Calculated properties

r2SCAN+rVV10 gives cubic perovskite CsCaCl3 (Pm-3m) a volume of 30.9 Å³ per atom.

PBEsol predicts that cation-initiated Al3GaSb4 on GaSb under +0% strain has a size of the barrier's strain of 0.561 %.

r2SCAN+rVV10 predicts that trigonal diindium trisulfide has a magnetic moment of 0.00 μB per atom.

VASP (PBE, initial state) gives the H-Si(NH)-O-Si(O)-OH surface dimer strained by +0.5% a N 1s shift of -0.82 eV and a Si 2p shift of the right atom of 0.92 eV.